Within DFT-r2SCAN, AlSr₂O₃Br (space group P2₁/c) is found to have a density of 4.02 g/cm³, an energy above competing phases of 46 meV/atom and a cohesive energy of 5.45 eV/atom. Within r2SCAN+rVV10, In₄GeAs₂S (space group I4̄) is found to have a density of 5.33 g/cm³, an energy above competing phases of 25 meV/atom and a cohesive energy of 3.31 eV/atom. AlIrZr (space group Amm2) was studied in DFT-r2SCAN, where its density equals 10.17 g/cm³, its energy above competing phases equals 125 meV/atom, its cohesive energy equals 6.37 eV/atom and its states at Fermi level equals 0.62 per eV per atom. GaInZnS₄ (space group I4̄) was studied in DFT-r2SCAN, where its density equals 3.94 g/cm³, its energy above competing phases equals 3 meV/atom and its cohesive energy equals 3.50 eV/atom.